DFT results

BLYP run on Sc2O2ClBr, Te substituting for Br in a sheet, 1 in 4 finished: net spin magnetization integrated over the cell = 1 μB, maximum local spin moment = 0.433 μB
HSE06 run on K2TaNbO6 (Cm, no. 8), Hf_Ta, 1 in 4 (remark: doubtful) finished: net spin magnetization integrated over the cell = 0.999 μB
r2SCAN run on Ca3V2O8 (C2/m, no. 12), K_Ca (site 1 of 2), 8.33% K (remark: doubtful) finished: net spin magnetization integrated over the cell = 1.001 μB
r2SCAN run on Zn2SiO4-II, Cd_Si, 1 in 4 finished: net spin magnetization integrated over the cell = 2 μB, maximum local spin moment = 0.345 μB
TM run on SrAlNbO5 (C2/c, no. 15), Sn_Nb, 1 in 4 finished: net spin magnetization integrated over the cell = 1 μB, maximum local spin moment = 0.103 μB
LAK run on K3Ta2BiO9 (P-3m1), Zr substituting for Ta, 1 in 4 (remark: doubtful) finished: net spin magnetization integrated over the cell = 0.967 μB
MS0 run on OII-HfO2, Sr_Hf, 1 in 16 finished: net spin magnetization integrated over the cell = 2 μB, maximum local spin moment = 0.459 μB
LDA run on Ga2Al5N7 (Imm2, no. 44), C_N (site 2 of 4), 7.14% C (remark: doubtful: the moment doesn't fit the electron count, so bands are partly filled on this k-mesh) finished: net spin magnetization integrated over the cell = 0.871 μB, maximum local spin moment = 0.256 μB
r2SCAN run on In3GaAl2As6 (Cm), neutral Al vacancy (site 1 of 2), 36-atom cell (remark: doubtful: the moment doesn't fit the electron count, so bands are partly filled on this k-mesh) finished: net spin magnetization integrated over the cell = 1.555 μB, maximum local spin moment = 0.301 μB
PBEsol run on CaY2Se4 (Imma, no. 74), Bi_Se (4-fold site), 1 in 32 finished: net spin magnetization integrated over the cell = 1 μB, maximum local spin moment = 0.367 μB
r2SCAN run on Cs2TlTiBr6 (I4/mmm, no. 139) finished: net spin magnetization integrated over the cell = 3 μB, maximum local spin moment = 0.923 μB
r2SCAN+rVV10 run on CsPbI3 (Cmcm, no. 63), v_Pb[0], 30-atom cell (remark: doubtful: the moment doesn't fit the electron count, so bands are partly filled on this k-mesh) finished: net spin magnetization integrated over the cell = 1.032 μB, maximum local spin moment = 0.262 μB